DFT results

DFT-PBEsol run on β-Hg [I4/mmm] finished: calculated bandgap energy = 0.00 eV; vs observed: band gap = 0 eV (β, a metal, no gap)
PW91 run on TaW, (010)-cut slab, t_film ≈ 9 Å, surface ∥ parent {110}_cubic finished: DOS within ~0.2 eV of E_F = 0.811 states/eV per atom
GLLB-SC run on TiSn₂S₆ [C2/m, No. 12], isolated sheet, 2L finished: hole conductivity effective mass (directional harmonic mean) = 0.375 mₑ
DFT-r2SCAN run on PtBiTe [P213], neutral Te-on-Bi antisite, 24-atom cell finished: mean radial displacement of the defect's first coordination shell (positive outward) = -0.040 Å, greatest distance moved by any host atom = 0.060 Å